According to PET-OMAD-S (machine-learned potential), Nb2W3 (space group R-3m, #166) has a second-order elastic constant C44 of 83.31 GPa, a polycrystalline Poisson's ratio ν (Hill average) of 0.346, a polycrystalline longitudinal elastic wave velocity v_l of 4.763 km/s, an aggregate shear-wave velocity V_S of 2.312 km/s and a Debye temperature (elastic) of 304.8 K.

According to PET-OMat-S (machine-learned potential), Zr2CrN (space group P63/mmc) (remark: not the ground state) has a second-order elastic constant C44 of 47.43 GPa, a polycrystalline Poisson's ratio ν (Hill average) of 0.260, a polycrystalline longitudinal elastic wave velocity v_l of 5.437 km/s, an aggregate shear-wave velocity V_S of 3.095 km/s and a Debye temperature (elastic) of 405.1 K.

According to PET-MAD-S 1.6+D3(BJ) (machine-learned potential), ScB4As5 (space group I-4, #82) has a second-order elastic constant C44 of 43.08 GPa, a polycrystalline Poisson's ratio ν (Hill average) of 0.357, a polycrystalline longitudinal elastic wave velocity v_l of 5.511 km/s, an aggregate shear-wave velocity V_S of 2.602 km/s and a Debye temperature (elastic) of 346.8 K.

According to MACE-MPA-0 (machine-learned potential), KGdSSe (space group R3m, #160) has a second-order elastic constant C44 of 19.73 GPa, a polycrystalline Poisson's ratio ν (Hill average) of 0.232, a polycrystalline longitudinal elastic wave velocity v_l of 3.828 km/s, an aggregate shear-wave velocity V_S of 2.262 km/s and a Debye temperature (elastic) of 244.2 K.

According to PET-OMat-S (machine-learned potential), Ba4Pd4Li3CuZn4 (space group R3m, #160) has a second-order elastic constant C44 of 8.22 GPa, a polycrystalline Poisson's ratio ν (Hill average) of 0.338, a polycrystalline longitudinal elastic wave velocity v_l of 3.110 km/s, an aggregate shear-wave velocity V_S of 1.538 km/s and a Debye temperature (elastic) of 176.3 K.

At the PET-OMat-S (machine-learned potential) level, Ta4TiC5 (space group R-3m) shows a second-order elastic constant C44 of 208.2 GPa, a polycrystalline Poisson's ratio ν (Hill average) of 0.250, a polycrystalline longitudinal elastic wave velocity v_l of 6.575 km/s, an aggregate shear-wave velocity V_S of 3.797 km/s and a Debye temperature (elastic) of 563.6 K.

At the SevenNet-0 (machine-learned potential) level, Bi2O2Te (space group I4/mmm) shows a second-order elastic constant C44 of 28.57 GPa, a polycrystalline Poisson's ratio ν (Hill average) of 0.296, a polycrystalline longitudinal elastic wave velocity v_l of 3.376 km/s, an aggregate shear-wave velocity V_S of 1.818 km/s and a Debye temperature (elastic) of 219.8 K.

According to PET-OMat-S (machine-learned potential), MgPt5Al2 (space group I4/mmm, #139) has a second-order elastic constant C44 of 83.81 GPa, a polycrystalline Poisson's ratio ν (Hill average) of 0.315, a polycrystalline longitudinal elastic wave velocity v_l of 4.351 km/s, an aggregate shear-wave velocity V_S of 2.263 km/s and a Debye temperature (elastic) of 304.9 K.

According to r²SCAN, Pd (space group Fm-3m) has a second-order elastic constant C44 of 73.34 GPa, a polycrystalline Poisson's ratio ν (Hill average) of 0.384, a polycrystalline longitudinal elastic wave velocity v_l of 4.591 km/s, an aggregate shear-wave velocity V_S of 1.994 km/s and a Debye temperature (elastic) of 271.6 K. As measured, it has a C44 of 71.6 GPa (single crystal, 298 K), a Poisson's ratio of 0.39 (fcc), a longitudinal speed of sound of 4540 m/s (fcc, 293 K), a transverse speed of sound of 1932 m/s (polycrystal, 293 K) and a Debye temperature of 274 K (fcc).

According to SevenNet-0 (machine-learned potential), Nb2V3Fe (space group R-3m) has a second-order elastic constant C44 of 41.08 GPa, a polycrystalline Poisson's ratio ν (Hill average) of 0.396, a polycrystalline longitudinal elastic wave velocity v_l of 5.726 km/s, an aggregate shear-wave velocity V_S of 2.378 km/s and a Debye temperature (elastic) of 327.9 K.

At the r2SCAN+rVV10 level, HfSeTe (space group P3m1, #156) shows a second-order elastic constant C44 of 11.47 GPa and a polycrystalline Poisson's ratio ν (Hill average) of 0.211.

At the Stillinger-Weber (force field) level, Cd2Zn2STe3 (space group R3m, #160) shows a second-order elastic constant C44 of 21.37 GPa, a polycrystalline Poisson's ratio ν (Hill average) of 0.318, a polycrystalline longitudinal elastic wave velocity v_l of 3.773 km/s, an aggregate shear-wave velocity V_S of 1.950 km/s and a Debye temperature (elastic) of 212.9 K.

According to MACE-MPA-0 (machine-learned potential), Cs2NaVI6 (space group P-3m1) has a second-order elastic constant C44 of 2.95 GPa, a polycrystalline Poisson's ratio ν (Hill average) of 0.245, a polycrystalline longitudinal elastic wave velocity v_l of 1.891 km/s, an aggregate shear-wave velocity V_S of 1.099 km/s and a Debye temperature (elastic) of 101.9 K.

According to PET-OMAD-S (machine-learned potential), LaCuGa (space group P63/mmc) has a second-order elastic constant C44 of 17.45 GPa, a polycrystalline Poisson's ratio ν (Hill average) of 0.348, a polycrystalline longitudinal elastic wave velocity v_l of 3.591 km/s, an aggregate shear-wave velocity V_S of 1.732 km/s and a Debye temperature (elastic) of 210.8 K.

According to PET-OMat-S (machine-learned potential), SmMnGe (space group P4/nmm, #129) has a second-order elastic constant C44 of 39.20 GPa, a polycrystalline Poisson's ratio ν (Hill average) of 0.262, a polycrystalline longitudinal elastic wave velocity v_l of 4.120 km/s, an aggregate shear-wave velocity V_S of 2.341 km/s and a Debye temperature (elastic) of 285.4 K.

At the MACE-MPA-0 (machine-learned potential) level, Ir2Ni4Sn2C (space group P4/mmm, #123) shows a second-order elastic constant C44 of 54.39 GPa, a polycrystalline Poisson's ratio ν (Hill average) of 0.368, a polycrystalline longitudinal elastic wave velocity v_l of 4.595 km/s, an aggregate shear-wave velocity V_S of 2.097 km/s and a Debye temperature (elastic) of 298.7 K.

At the PET-OMat-S (machine-learned potential) level, WCoNi2 (space group I4/mmm) shows a second-order elastic constant C44 of 149.6 GPa, a polycrystalline Poisson's ratio ν (Hill average) of 0.301, a polycrystalline longitudinal elastic wave velocity v_l of 5.555 km/s, an aggregate shear-wave velocity V_S of 2.964 km/s and a Debye temperature (elastic) of 433.2 K.

At the GGA-PBEsol level, MgHg2Zn2Se5 (space group R3m, #160) shows a second-order elastic constant C44 of 14.78 GPa, a polycrystalline Poisson's ratio ν (Hill average) of 0.355, a polycrystalline longitudinal elastic wave velocity v_l of 3.538 km/s, an aggregate shear-wave velocity V_S of 1.677 km/s and a Debye temperature (elastic) of 190.5 K.

According to PET-OMat-S (machine-learned potential), WTa5Al2 (space group P-4m2) has a second-order elastic constant C44 of 62.92 GPa, a polycrystalline Poisson's ratio ν (Hill average) of 0.339, a polycrystalline longitudinal elastic wave velocity v_l of 4.518 km/s, an aggregate shear-wave velocity V_S of 2.228 km/s and a Debye temperature (elastic) of 288.1 K.

According to PET-OMat-S (machine-learned potential), CaAuCd3 (space group I4mm, #107) has a second-order elastic constant C44 of 18.99 GPa and a polycrystalline Poisson's ratio ν (Hill average) of 0.407.

At the GGA-PBEsol level, MnTiBr6 (space group R-3, #148) shows a second-order elastic constant C44 of 23.08 GPa, a maximum local spin moment of 4.243 Bohr magnetons, a polycrystalline Poisson's ratio ν (Hill average) of 0.202, a polycrystalline longitudinal elastic wave velocity v_l of 3.368 km/s, an aggregate shear-wave velocity V_S of 2.058 km/s and a Debye temperature (elastic) of 229.2 K.

According to PET-MAD-S 1.6+D3(BJ) (machine-learned potential), Zr2TiS3Se3 (space group R3, #146) has a second-order elastic constant C44 of 9.54 GPa and a polycrystalline Poisson's ratio ν (Hill average) of 0.235.

At the r²SCAN level, InCdTiCl6 (space group P312) shows a second-order elastic constant C44 of 7.99 GPa, a maximum local spin moment of 0.895 Bohr magnetons, a polycrystalline Poisson's ratio ν (Hill average) of 0.331, a polycrystalline longitudinal elastic wave velocity v_l of 3.015 km/s, an aggregate shear-wave velocity V_S of 1.515 km/s and a Debye temperature (elastic) of 165.1 K.

According to GGA-PBEsol, CdHg5S2Te4 (space group P3m1) has a second-order elastic constant C44 of 11.98 GPa, a polycrystalline Poisson's ratio ν (Hill average) of 0.360, a polycrystalline longitudinal elastic wave velocity v_l of 2.919 km/s, an aggregate shear-wave velocity V_S of 1.365 km/s and a Debye temperature (elastic) of 145.0 K.

At the PET-OMat-S (machine-learned potential) level, Y5AgIn4 (space group P4/mmm, #123) shows a second-order elastic constant C44 of 42.08 GPa, a polycrystalline Poisson's ratio ν (Hill average) of 0.304, a polycrystalline longitudinal elastic wave velocity v_l of 3.797 km/s, an aggregate shear-wave velocity V_S of 2.014 km/s and a Debye temperature (elastic) of 225.8 K.

According to PET-OMat-S (machine-learned potential), In3Al5As3Sb5 (space group R3m) (on the lattice of Ga3Al5As3Sb5) has a second-order elastic constant C44 of 22.17 GPa, a polycrystalline Poisson's ratio ν (Hill average) of 0.337, a polycrystalline longitudinal elastic wave velocity v_l of 4.484 km/s, an aggregate shear-wave velocity V_S of 2.222 km/s and a Debye temperature (elastic) of 245.5 K.

According to GFN1-xTB (tight binding), Pb4CdSe5 (space group I4/mmm) has a second-order elastic constant C44 of 11.70 GPa, a polycrystalline Poisson's ratio ν (Hill average) of 0.325, a polycrystalline longitudinal elastic wave velocity v_l of 3.581 km/s, an aggregate shear-wave velocity V_S of 1.823 km/s and a Debye temperature (elastic) of 205.4 K.

At the SevenNet-0+D3(BJ) (machine-learned potential) level, C6H18B3Cl6N3Pb3 (space group R3c, #161) shows a second-order elastic constant C44 of 3.67 GPa and a polycrystalline Poisson's ratio ν (Hill average) of 0.325.

At the MACE-MPA-0 (machine-learned potential) level, MnCo3 (space group R-3m) shows a second-order elastic constant C44 of 65.05 GPa, a polycrystalline Poisson's ratio ν (Hill average) of 0.249, a polycrystalline longitudinal elastic wave velocity v_l of 5.103 km/s, an aggregate shear-wave velocity V_S of 2.948 km/s and a Debye temperature (elastic) of 435.8 K.

According to rigid-ion Morse (force field), SrLi2O2 (space group I41/amd, #141) has a second-order elastic constant C44 of 20.19 GPa, a polycrystalline Poisson's ratio ν (Hill average) of 0.304, a polycrystalline longitudinal elastic wave velocity v_l of 5.512 km/s, an aggregate shear-wave velocity V_S of 2.924 km/s and a Debye temperature (elastic) of 404.9 K.

At the PET-OMat-S (machine-learned potential) level, NbPd3Zn2 (space group P4/mmm, #123) shows a second-order elastic constant C44 of 86.04 GPa, a polycrystalline Poisson's ratio ν (Hill average) of 0.319, a polycrystalline longitudinal elastic wave velocity v_l of 4.908 km/s, an aggregate shear-wave velocity V_S of 2.532 km/s and a Debye temperature (elastic) of 341.2 K.

At the PET-OMat-S (machine-learned potential) level, Rh4Co2In2BC (space group I4/mmm, #139) shows a second-order elastic constant C44 of 72.28 GPa, a polycrystalline Poisson's ratio ν (Hill average) of 0.309, a polycrystalline longitudinal elastic wave velocity v_l of 5.552 km/s, an aggregate shear-wave velocity V_S of 2.918 km/s and a Debye temperature (elastic) of 410.7 K.